Ca on Zr's site next to a vacancy of O in monoclinic ZrO2 [P21/c] (charge -1, spin 1/2, on the O site with 3 Zr at a mean 2.09 Å, about C1 symmetry, nucleus: Zr with 6 O at 2.04 to 2.26 Å, with the most spin) was studied in r2SCAN on HSE06 geometries (remark: hardly checked against measurements for such a metal; the orbital term is left out, and may be large; the isotropic part lacks core polarization; in a test radical the isotropic part was over 25% off the all-electron value), where its ⁹¹Zr anisotropic hyperfine coupling constant b (A∥ = a + 2b) equals -15.2 MHz.